According to GGA-PBEsol, Ca<sub>4</sub>GeP<sub>4</sub>Sn (Cm, monoclinic) (remark: doubtful: the cell and its end members may not have kept one structure) has an energy of mixing from Ca2GeP2 and Ca2SnP2 in the Cmc21 structure of 5.905 meV/atom.